Task: estimate the DFT (PBEsol) result for cubic Mg6NPSb2 (Fm-3m) (remark: doubtful).
Answer: static dielectric constant ε0 50.7

Task: estimate the DFT (PBEsol) result for orthorhombic NiIrMnTi (Pmmm) (remark: not the ground state; doubtful: it relaxed to a cell whose proportions differ from the given one's by over 8%).
Answer: net spin moment 0.63 μB per atom

Q: What does DFT (LDA) give for orthorhombic Ag2SiTe3 (Cmc21)?
A: The theoretical band-gap energy is 0.47 eV.

Task: estimate the DFT (r2SCAN) result for trigonal YCa2S3 (P-3m1) (+1.5% uniaxial strain along [0001]).
Answer: unit cell dimension a 3.946 Å, c-axis length 9.959 Å, volumetric mass density 3.280 g/cc, mean nearest-neighbor separation 2.807 Å, distance from sulfur to the closest atom in its first coordination shell 2.792 Å and largest S–ligand distance in the first coordination shell 2.843 Å